Computed values

Ag2As4La4OS (space group #8)
functional: BEEF-vdW
remark: doubtful: it includes the strain energy of another functional's geometry
mixing energy relative to La2AgAs2O and La2AgAs2S in the C2/m structure: 37.67 meV per atom